Task: estimate the r2SCAN result for Ni₂YMgSi₂(10-10) surface (space group P-3m1) (film thickness 13.9 Å).
Answer: density of states within about 0.2 eV of the Fermi level 0.559 states/eV per atom

Task: estimate the r2SCAN result for Co₂V₃Ta (space group Fmm2).
Answer: mean distance from V to its 15 nearest neighbours 2.823 Å

Task: estimate the r2SCAN result for neutral vanadium on the manganese site in MnMoWV (space group F-43m) (32 atoms per supercell) (remark: doubtful: the moment doesn't fit the electron count, so bands are partly filled on this k-mesh).
Answer: net spin moment of the cell 2.889 μB and largest spin moment on one atom 1.990 μB

Q: What does MACE-MPA-0 (machine-learned potential) give for AlAgSiTe₃Se (space group P1)?
A: The volume is 30.3 Å³/atom.

Q: What does PBEsol give for Zr2NbVO8F2 (space group Cm) (remark: doubtful)?
A: The mean electron effective mass is 1.88 m_e.

Task: estimate the r²SCAN+SOC result for NbZr₂Hf₂N₅(110) surface (space group I4mm) (film thickness 4.5 Å).
Answer: work function 2.85 eV

Task: estimate the r2SCAN result for Ni₂HfCa(110) surface (space group P4/mmm) (film thickness 9.1 Å) (remark: doubtful).
Answer: density of states within about 0.2 eV of the Fermi level 0.669 states/eV per atom

Q: What does PBEsol+D3(BJ) give for Cl_F in AgTeF₆ (space group P-31c) (1 out of 24)?
A: The density of states within about 0.4 eV of the Fermi level is 0.201 states/eV per atom.

Q: What does r2SCAN give for the (001) surface of In6GaBi2 (space group C2/m) (7.9 Å film)?
A: The density of states within about 0.2 eV of the Fermi level is 0.411 states/eV per atom.

Q: What does r²SCAN+rVV10 give for Ni₂HfAs₂ (space group P-3m1)?
A: The formation energy is -0.64 eV/atom.

Task: estimate the TM result for the (001) surface of Mg4PdBi (space group C2/c) (10.5 Å film).
Answer: density of states within about 0.2 eV of the Fermi level 0.339 states/eV per atom

Task: estimate the PBEsol result for NbRb₂Br₂I₄ (space group C2/m).
Answer: shear modulus (Hill average) 5.57 GPa, Young's modulus (Hill average) 14.48 GPa, Poisson's ratio (Hill average) 0.300, longitudinal speed of sound in a polycrystal 2.045 km/s, transverse speed of sound in a polycrystal 1.092 km/s and elastic Debye temperature 109.2 K